First-principles data

Compound, Space group, Case, Functional, Remark, Result
reaction Ir(EtCp)(cod)* → Ir(cyclo[CCH2CH2CHCHCH2CH2CH])(EtCp)* + H* on Ir(211) precovered with 7.7 CO per nm², -, "1.82 nm² cell, cod: 1,5-cyclooctadiene", RPBE//rev-vdW-DF2, "the barrier may be too high, as the path starts above the reactants' lowest state; the clean surface was searched harder than the layer; it binds differently on the clean surface", "energy of the transition state less that on the clean surface, both relative to the gas 4.38 eV"
CuBe, Pm-3m, "(100) surface, 16.0 Å slab, relaxed in the 1×1 cell, cut between atomic planes 1.34 Å apart, with Cu outermost on one side and Be on the other, on the side cut with Be outermost, for the outermost Be atom", r2SCAN meta-GGA, -, outward displacement from the bulk site -0.20 Å; lateral displacement from the bulk site 0.00 Å; Bader charge 1.40 e; shortest Be-Cu distance 2.198 Å
bare Ni(111), -, "ordered monolayer of the thiol C11H22S (R-SH → RS* + ½ H2, R = undec-10-enyl)", optB88-vdW on rev-vdW-DF2 geometries, this kind of calculation missed its lab check, "packing density with the lowest energy per molecule (out of 3.85, 4.81 and 5.5) 5.50 molecules/nm²"
perovskite SrZrO3 with 1 Al for Zr and 1 interstitial H in 8 formula units, -, "lowest arrangement found, stress-free, space group P1, pseudocubic axes a ≤ b ≤ c", DFT-LDA, "the same calculation in r2SCAN+rVV10 missed its lab check; the cell is polar, so this may be a frozen ferroelectric's response", soft-mode frequency along a 58 cm-1; soft-mode frequency along b 58 cm-1; soft-mode frequency along c 65 cm-1; soft-mode share of the ionic permittivity along a 0.28; soft-mode share of the ionic permittivity along b 0.17; soft-mode share of the ionic permittivity along c 0.09
monoclinic hafnium oxide, P21/c, "defect pair of a Nb dopant on a Hf site and an O-site vacancy, charge +2, spin 1/2, on the O site with 3 Hf at a mean 2.08 Å, about C1 symmetry, nucleus: O with 3 Hf at 2.17 to 2.24 Å and 1 Nb at 2.18 Å, 2.18 Å from the atom with the most spin", r2SCAN on HSE06 geometries, -, quadrupole coupling eQVzz/h of ¹⁷O 0.63 MHz; net spin on the atom (in its Voronoi cell) 0.018 electrons
gaseous GeI3, -, name: triiodogermyl radical, binary-encounter-Bethe (BEB) theory on G0W0 levels//ωB97X-D3(BJ), not checked against measurements, total electron-impact ionization cross section at 70 eV 20.0 Å²; total electron-impact ionization cross section at 100 eV 18.0 Å²; total electron-impact ionization cross section at 200 eV 12.8 Å²; total electron-impact ionization cross section at 500 eV 6.93 Å²; total electron-impact ionization cross section at 1000 eV 4.06 Å²
rutile (titanium dioxide), -, "Ni dopant on a Ti site, charge -2, spin 1, about D2h symmetry, nucleus: Ti with 6 O at 1.87 to 2.00 Å, 3.54 Å from the atom with the most spin, mean of 4 alike", r2SCAN on HSE06 geometries, -, net spin on the atom (in its Voronoi cell) 0.012 electrons
"Si(100)-(2×1), with one F on each dimer atom", -, "Hf atom (bonded to 3 N and 5 C, and to F of the surface) of intact adsorbed HfCp(NMe2)3, coverage 0.85 per nm²", r2SCAN ΔSCF on r2SCAN+rVV10 geometries, "its lab check passed, but had no case like this; partly dissociated, with a bond stretched by over 18%; its calibration, in a metal, may not carry over; at best metastable, as a reacted form is lower; less sure for a transition metal in a compound", "core-level Hf 4f7/2 binding energy (from the vacuum level of the adsorbate-free surface, calibrated to one measured line) 21.94 eV"